Q: What does GGA-PBE give for a 2D form of Bi2Te2Se (remark: doubtful)?
A: The electron affinity (EA) is 4.9 eV.

Q: What does DFT-LDA give for a neutral Nb vacancy in Ta2NbC3 [P-3m1] (24-atom cell)?
A: The electronic DOS in a window of about ±0.4 eV centered on the Fermi energy is 0.283 states/eV per atom.

Q: What does PET-MAD-S 1.6 (machine-learned potential) give for intermetallic TiMo [#65]?
A: The ΔHf is -0.1 eV per atom.

Task: estimate the GGA-PBE result for an intermetallic Sc2Ni2Sn(100) slab [#127] (film thickness 10.5 Å).
Answer: electronic DOS in a window of about ±0.2 eV centered on the Fermi energy 0.561 states/eV per atom

Q: What does r²SCAN give for an ordered ThSi0.5Ge0.5(010) slab [#26] (film thickness 5.9 Å)?
A: The electronic DOS in a window of about ±0.2 eV centered on the Fermi energy is 1.064 states/eV per atom.

Task: estimate the revTPSS result for the (001) surface of SrSi2 [P4332] (6.5 Å film) (remark: doubtful: it includes the strain energy of another functional's geometry).
Answer: surface energy σ 0.9 J/m^2

Q: What does HSE give for TiSiC2 [#156]?
A: The theoretical max. energy gap near EF is 1.917 eV and the theoretical HOMO-LUMO gap is 1.917 eV.

Task: estimate the HSE result for the (11-20) surface of CdHgS2 [R3m] (8.4 Å film).
Answer: IP 6.4 eV

Task: estimate the HSEsol result for O3-type NaCrS2 [R-3m].
Answer: net magnetic moment μ 0.8 μB per atom

Task: estimate the WC result for Nb [Im-3m].
Answer: electronic DOS in a window of about ±0.2 eV centered on the Fermi energy 1.492 states/eV per atom and average electron speed at the Fermi level 5.707 10⁵ m/s

Q: What does GGA-PBE give for a neutral Mg vacancy (site 1 of 2) in Mg4GeSiO8 [#156] (28-atom cell, μi = μi(pure element))?
A: The energy of formation is 8.3 eV.

Task: estimate the GGA-PBEsol result for a (001) slab of iron cobalt oxide (Fe2CoO3) [#139] (film thickness 12.6 Å) (remark: doubtful).
Answer: net magnetic moment μ 1.8 μB per atom